[LAK with a full core hole on r2SCAN geometries] InGaZnO4 (amorphous), O atom (neighbours Ga at 1.85 Å (which has 4 O), Ga at 1.96 Å (5 O), In at 2.16 Å (5 O)), quenched structure 1, no defects, broadening of 1 eV, energy axis shifted so the ZnO peak matches experiment (remark: such values missed their lab check; a learned potential made the glass): onset energy of the oxygen K-edge NEXAFS spectrum at the 0.25 Mb level = 532.37 eV, intensity-weighted mean energy of the O K-edge absorption (528–548 eV) = 538.56 eV, 1st peak energy in O K-XANES (of 2 peaks) = 534.2 eV, energy of the 2nd of 2 maxima in the oxygen K-edge X-ray absorption spectrum = 543.4 eV